Computed values

| crystal | space group | case | method | remark | result |
|---|---|---|---|---|---|
| MgHf2O5 | Cmcm | - | MACE-MPA-0 (machine-learned potential) | - | lowest optical phonon at the zone centre (negative if imaginary) 61.39 cm⁻¹ |
| MgSn2O3 | P4/nmm | - | rev-vdW-DF2 | - | lattice constant a 3.916 Å; lattice constant c 13.79 Å; density 4.864 g/cm³; mean distance to the nearest neighbour 2.165 Å |
| Pb2Cd2SnTe5 | R3m | (0001) in-plane biaxial strain of +0.75% | r2SCAN | - | energy relative to the unstrained cell 0.675 meV/atom; mean in-plane stress, positive in tension 0.523 GPa |
| HfZr2TiO8 | Pm | -2.25% biaxial (100) strain at constant perpendicular cell length | PBEsol | doubtful | hole mass (harmonic mean over directions) 1.496 m_e |